| Formula | Space group | Case | Functional | Remark | Result |
|---|---|---|---|---|---|
| tetragonal terbium pyrogermanate | - | neutral missing O atom, μ_O at the O-rich limit | r2SCAN | - | E_form 3.83 eV |
| trigonal Br1 Ir1 La1 | P-3m1 | - | r2SCAN | - | formation enthalpy -1.51 eV atom⁻¹ |
| BiInF6 | R-3 | - | HSE06+D3 | - | calculated min. direct gap 6.16 eV; calculated band-gap energy (incl. SOC) 5.27 eV; density 5.43 g/cc; energy relative to competing phases 48 meV/atom |
| tetragonal As4 Cd1 Ga2 Sn1 | I-42m | - | HSE06+D3 | - | calculated bandgap energy 0.80 eV |
| Tl4Cu3CdF12 | Im-3 | - | r2SCAN | - | surface energy weighted by Wulff facet area fractions 0.41 J/m2; surface area fraction of the dominant form on the equilibrium crystal shape 55 %; flatness of the equilibrium crystal shape 1; elongation of the Wulff shape 1; Wadell sphericity of the Wulff polyhedron 0.92; formation energy of a 5 nm nanoparticle -1.946 eV atom⁻¹ |
| tetragonal Ge2 Hf1 O6 | P42/mnm | - | r2SCAN | - | density 7.43 g/cc; energy relative to competing phases 100 meV/atom; cohesion energy 5.84 eV atom⁻¹ |
| ZrSnSeS2 | Pnma | - | a learned potential, on slabs that it relaxed and DFT didn't | - | average surface energy of the equilibrium crystal shape from slabs relaxed with a machine-learned potential rather than DFT 0.33 J/m2; area fraction of the dominant facet family in the Wulff shape (MLIP-relaxed slabs, no DFT relaxation) 40 %; flatness of the equilibrium crystal shape from slabs relaxed with a machine-learning potential rather than DFT 1.28; Wulff shape elongation (MLIP-relaxed slabs, no DFT relaxation) 2.34; sphericity Ψ of the Wulff construction from slabs optimized with a machine-learned interatomic potential and not with DFT 0.81 |
| triclinic Bi2 F5 In3 O5 (-113) | P-1 | - | r2SCAN | - | surface energy σ 0.57 J/m2 |
| monoclinic Ca5 Co2 O24 Se8 Tl1 | C2 | - | r²SCAN+U | - | formation enthalpy -1.72 eV atom⁻¹ |
| Cs3Ba2TaO6 | C2/m | - | r²SCAN+rVV10 | - | density 6.58 g/cc; energy relative to competing phases 29 meV/atom; cohesion energy 5.25 eV atom⁻¹ |
| tetragonal ordered MgSn0.5Si0.5P2 (103) | I-4 | - | r²SCAN+rVV10 | may be polar | surface energy σ 1.07 J/m2 |
| cubic Al2 Pd1 | Fm-3m | - | r2SCAN | - | bulk modulus B 122 GPa |
| hexagonal Ba1 Cu1 H1 (10-15) | P63/mmc | - | r2SCAN | - | E_vac − EF 2.16 eV |
| rhombohedral Ge4 Pd5 | R-3 | - | r2SCAN | - | calculated bandgap energy 0.00 eV |
| monoclinic ordered Ga0.25Al0.75N | Cm | - | r2SCAN | - | optical dielectric constant calculated with r2SCAN 4.46 |
| α-BaZr(PO4)2 | C2/m | - | r2SCAN | - | formation enthalpy -3.08 eV atom⁻¹ |